Computed values

- gaseous InH2(SMe)⁻, doublet, anion of: dihydrido(methanethiolato)indium: ωB97X-D3(BJ) net atomic charge of indium in the Hirshfeld scheme -0.10 e, Hirshfeld charge of each terminal hydrogen attached directly to the central indium -0.22 e, Hirshfeld charge on the methanethiolato ligand -0.46 e, unpaired spin population on indium from Hirshfeld analysis 0.76, Hirshfeld spin population per terminal H on the central In 0.07, Hirshfeld spin population on the methanethiolato ligand 0.10
- gas-phase dissociative ionization e⁻ + SiH2(SiMe3) → SiH2⁺ + SiMe3 + 2 e⁻: PBE0-D3(BJ)//ωB97X-D3(BJ) (remark: not checked against measurements) thermochemical threshold at 0 K 11.65 eV
- amorphous phase of Zn$_2$SiO$_4$, reaction Si-O + H2O → Si-OH + H-O of one molecule with one Si-O bond, for cleavage of one typical Si–O bond of length 1.66 Å, Si center bound to 4 O, departing O bound to 2 Si and 1 Zn, angles at O of 120° and 121° to the bond: transition-state theory on r2SCAN+rVV10 (remark: not checked against measurements; a learned potential made the glass; other bonds change too; the search is unsure in glasses with a metal; the highest of 2 saddles; rough, as the saddle's unstable mode wasn't resolved; includes a lasting rearrangement of the glass; no tunnelling or back reaction) log10(r/s⁻¹) for the per-bond rate r at 400 °C and an equilibrium gas pressure of 1 bar -7.1, log10(r/s⁻¹) for the per-bond rate r at 900 °C and an equilibrium gas pressure of 1 bar -2.2
- InGaZnO$_4$ quenched into the amorphous state at 3 K ps⁻¹, O atom (neighbours Ga at 1.86 Å (which has 4 O), Ga at 1.99 Å (5 O), In at 2.23 Å (5 O), In at 2.28 Å (5 O); 2.23 Å from the defect) at an O vacancy holding one H (charge -1; as H on metal; the missing O was bonded to 3 In; nearest metals In at 1.6 Å, In at 2.1 Å, In at 2.2 Å, Ga at 2.9 Å and Ga at 3.5 Å): LAK on r2SCAN geometries (remark: such values missed their lab check; a learned potential made the glass; metals trap two of the electrons, and in HSE06 such forms are almost never as stable as charge +1) electric quadrupole coupling constant C_Q of the O-17 nucleus -2.97 MHz, electric field gradient asymmetry parameter 0.66
- gas-phase oxidative addition Ir(C2H4)Cp + SiH2Cl2 → IrH(SiHCl2)(C2H4)Cp: r2SCAN-D4//ωB97X-D3(BJ) (remark: the same calculation in ωB97M-V missed its lab check on transition metals' reaction enthalpies) reaction enthalpy ΔH$_r$ (298 K) -273.1 kJ/mol
- RhSi (space group Pnma), O migration by the interstitial mechanism, in the fastest direction, along [010]: RPBE + harmonic transition-state theory on rescaled r2SCAN geometries and vibrations (remark: not checked against measurements; rough, as the barrier is comparable to kT) common logarithm of the diffusion constant in m² s⁻¹ at 100 °C -8.1, common logarithm of the diffusion constant in m² s⁻¹ at 400 °C -7.3, common logarithm of the diffusion constant in m² s⁻¹ at 800 °C -7.0, activation energy for diffusion from the Arrhenius slope at 400 °C 0.12 eV, log₁₀[D₀/(m² s⁻¹)] at 400 °C -6.4
- amorphous InGaZnO_x (In/Ga/Zn molar ratio 2/1/2), In atom (bonded to 4 O at 2.02 to 2.12 Å), defect-free quenched configuration #2: LAK on r2SCAN geometries (remark: such values missed their lab check, which had only other elements; a learned potential made the glass; the sign means little, as η is near 1) QCC C_Q for In-115 -204 MHz
- HfSiO4 (space group I41/amd), Ti on Hf's site, in its lowest form at each charge: r²SCAN (remark: not checked against measurements) defect relaxation volume for q = 0 -6.3 Å3, strain derivative of the formation energy in charge state 0 under tensile biaxial strain in the (001) plane 143 meV/%, dE_f/dε (uniaxial stress ∥ [100], tensile ε > 0, q = 0) 68 meV/%
- SiH$_2$* → SiH* + H* on Mo(321): rev-vdW-DF2 (remark: not checked against measurements) reaction energy with each species adsorbed separately -0.53 eV
- polar Pca2₁ phase of ZrO$_2$ with 3.12 cat.% Mg and compensating vacancies on 1.56% of O sites, (111) film, +3% biaxial strain, Zr$_{31}$MgO$_{63}$ SQS cell, single domain, axis 1 = long axis, axis 3 ∥ P (fluorite reference): GGA-PBEsol (remark: not checked against measurements; the polar phase is strongly distorted) out-of-plane d$_{33}$,f of a substrate-clamped film 7.52 pm/V
- In-Zn-O in the amorphous phase (In:Zn at. ratio 5:1), In atom (bonded to 6 O; 2.97 Å from the defect) at an O vacancy holding one H (charge +1; as H on metal; the missing O was bonded to 3 In; nearest metals In at 2.1 Å, In at 2.3 Å, In at 2.5 Å, In at 3.1 Å and In at 3.2 Å): HSE06 on r2SCAN geometries (remark: such values missed their lab check, which had only other elements; a learned potential made the glass) QCC C_Q for In-115 209 MHz
- the aqueous equilibrium [PtCl3(H2O)]⁻ ⇌ [PtCl3(OH)]²⁻ + H⁺: DLPNO-CCSD(T)/CBS//B3LYP-D4 plus ωB97M-V/SMD solvation with no outer waters and a literature proton hydration energy (remark: the same calculation in ωB97M-V/SMD missed its lab check; the method's mean absolute error on like measurements is 4.4 log units) pK_a at 25 °C 10.7
- crystalline Si$_3$Ge (P-4m2) with 3.8×10²⁰ cm⁻³ of Sn impurities at 3.12% Ge-site occupancy, periodically doped ordered alloy, neutral impurities, r2SCAN cell parameters from before doping, excluding SOC: HSE06 on r2SCAN geometries (remark: not checked against measurements) number of free carriers per dopant atom in the host bands 0.00, calculated E$_g$ (undoped host) 0.905 eV, calculated HOMO–LUMO gap of the doped supercell over the sampled k-points 0.885 eV
- Cu$_2$O(100) with 5.6×10¹⁴ cm⁻² bridging OH (copper native oxide model), reaction [C2H3O2]* + Ru(EtCp)2 → EtCp* + [C2H3O2]Ru(EtCp)* (Ru(EtCp)2 = bis(ethylcyclopentadienyl)ruthenium) at a full inhibitor layer of acetic acid (bound by AcOH + OH* → C2H3O2* + H2O; 5.6 per nm²), A = 1.43 nm² per cell: HSE06-D3(BJ)//r2SCAN+rVV10 (remark: not checked against measurements; a surface atom is drawn up, over an unknown barrier) reaction energy with the products still adsorbed, referenced to the separated reactants 3.82 eV
- amorphous InGaZnO_x (In/Ga/Zn molar ratio 2/1/1), O atom (bonded to 3 In at 2.13 to 2.28 Å), defect-free quenched configuration #7: r²SCAN (remark: such values missed their lab check; a learned potential made the glass) electric quadrupole coupling constant C_Q of the O-17 nucleus 4.71 MHz, electric field gradient asymmetry parameter 0.44
- (2×2)-O_fcc/Ir(111) at θ_O = 0.25, reacted SiHMe3 (split into C3H9Si (on O) and H (on O)), adsorbed at an areal density of 0.98/nm²: r2SCAN on r2SCAN+rVV10 geometries (remark: other products may be lower) adsorbate-modified work function 4.53 eV